Si2 Zr1 [Cmcm], B bound to the Zr vacancy, B surrounded by 3 Si and 1 Zr, Si shifted off lattice sites, counting vacancy formation, B delivered from B₂H₆ with H₂ evolved, removed Zr relative to pure Zr by r2SCAN (remark: not checked against measurements) => heat of solution without zero-point correction 4.78 eV, E_sol (with ZPE) 4.42 eV
amorphous indium gallium zinc oxide with an atomic ratio of In:Ga:Zn = 3:1:2, Zn atom (bonded to 4 O; 3.62 Å from the defect) at interstitial H (charge -1; as H on metal; nearest metals Ga at 1.7 Å, In at 1.9 Å, In at 2.3 Å, Zn at 3.2 Å and Ga at 3.5 Å) by LAK on r2SCAN geometries (remark: such values missed their lab check; a learned potential made the glass; usually not the lowest form at this charge) => ⁶⁷Zn quadrupolar coupling constant C_Q -15.0 MHz
reaction AlH3(N(CH3)3)* → AlH2(N(CH3)3)* + H* on Mo(110) precovered with 2.3 acac per nm², 1.75 nm² cell, acac: acetylacetonate by r2SCAN+rVV10//rev-vdW-DF2 (remark: the same calculation in rev-vdW-DF2 missed its lab check on clean surfaces' barriers; the layer has a lower arrangement that the search missed) => E_TS − E(gas-phase reactant) -3.44 eV
beta-Si3N4 [P63/m], C on Si's site, net spin 1 μB at charge -3 and 0 μB at charge -4 by HISS (remark: one charge is never the lowest (negative U); it has rearranged away from the named sites; the same atoms are lower as another defect; an unsure charge correction; such values missed their lab check) => E_opt (vertical), electron photoionization to the conduction band from charge -4 3.06 eV, vertical emission energy for radiative hole capture at charge state -4 3.57 eV
chlorinated alpha-Al₂O₃(0001), terminal Cl at 5.1 per nm² and bridging OH at 5.1 per nm², reaction O-H* + AlMe3 → O-AlMe2* + CH4 (first ligand exchange), simulation box cross-sectional area: 1.37 nm2 by r2SCAN+rVV10 => d_Al–O (newly formed bond, final state) 1.86 Å
monoclinic HfO₂ [P2₁/c], defect pair of tantalum on the hafnium site and sulfur on the oxygen site, charge -1, spin 1, on the O site with 3 Hf at a mean 2.08 Å, about C1 symmetry, nucleus: Hf with 6 O at 2.03 to 2.26 Å and 1 S at 2.53 Å, 3.49 Å from the atom with the most spin by DD-PBE0 on HSE06 geometries (remark: hardly checked against measurements for such a metal; the isotropic part lacks core polarization) => A_iso(¹⁷⁷Hf) 16.8 MHz, axial part (A∥ − A_iso)/2 of the ¹⁷⁷Hf hyperfine tensor 0.45 MHz
non-crystalline In-Zn oxide of metal composition In:Zn = 1:1, O atom (bonded to 2 In and 2 Zn; 3.67 Å from the defect) at an O vacancy (charge +2; the missing O was bonded to 1 In and 3 Zn; nearest metals In at 1.9 Å, Zn at 2.2 Å, Zn at 2.6 Å, Zn at 3.0 Å and Zn at 3.3 Å) by LAK on r2SCAN geometries (remark: such values missed their lab check; a learned potential made the glass; includes a lasting rearrangement of the glass) => ¹⁷O QCC (C_Q) -3.51 MHz
amorphous Ga-Zn oxide (Ga:Zn = 1:1), Ga atom (bonded to 4 O; 3.53 Å from the defect) at an O vacancy holding one H (charge +1; as H on metal; the missing O was bonded to 2 Ga and 1 Zn; nearest metals Ga at 1.8 Å, Zn at 2.0 Å, Ga at 3.1 Å, Ga at 3.5 Å and Zn at 3.6 Å) by r2SCAN (remark: such values missed their lab check; a learned potential made the glass; the sign means little, as η is near 1) => ⁷¹Ga quadrupole coupling C_Q (eQV_zz/h) -8.0 MHz, quadrupole asymmetry parameter η 0.98
CH3COOH adsorbed on clean NiO(100), 0.73 intact molecules per nm² by RPBE-D3//r2SCAN+rVV10 (remark: not checked against measurements; no Hubbard U; at best metastable, as a reacted form is lower in r2SCAN+rVV10) => binding energy to the surface (negative if bound) -0.98 eV
diffusion of the pair of substitutional Nb and a vacancy on Al sites along the Σ3 (112)[1-10] symmetric tilt grain boundary in CsCl-type IrAl by RPBE (remark: not checked against measurements; a path might leave an antisite behind) => migration barrier E_m, [11̄0] direction 2.60 eV, migration barrier along the easiest direction, referenced to bulk -0.90 eV, migration barrier in the easiest direction minus the bulk's, plus the segregation energy -1.33 eV
SiH₃CH₃* → SiH₂CH₃* + H* on Si-terminated RhSi(011) (MnP type, b < a < c) with 10.1 F nm⁻² preadsorbed, slab area 1.58 × 10⁻¹⁴ cm² per cell by harmonic transition-state theory on r2SCAN+rVV10//rev-vdW-DF2 (remark: the same calculation in rev-vdW-DF2 missed its lab check on clean surfaces' barriers; the layer has a lower arrangement that the search missed; the surface itself rearranges; counts from the reactant's rearranged layer; may include a further rebuilding of the surface; the barrier may be too low, as DFT didn't follow the whole path; any barrier to entering the layer is left out) => log₁₀ of the reaction probability per gas-surface collision at 300 °C, without blocking by the layer 0.0
amorphous Ga-Zn oxide (Ga:Zn = 5:1), O atom (neighbours Ga at 1.85 Å (which has 4 O), Ga at 1.87 Å (4 O), Ga at 1.91 Å (4 O)), defect-free, quenched sample 4, 1 eV broadening, energy scale calibrated to ZnO's measured peak by r2SCAN with half a core hole (remark: not checked against measurements; a learned potential made the glass) => O K-edge absorption intensity at the top of peak 1 of 4 (as a cross section) 1.27 Mb, σ_abs at O K-edge peak 2 of 4 1.02 Mb, absolute height of the 3rd of 4 oxygen K-edge absorption peaks 0.98 Mb, σ_abs at the 4th of 4 O K-edge maxima 0.51 Mb